Simulation summary

## Cr4Si4O13 in No. 2
r2SCAN+U results
m_e*: 7.50 mₑ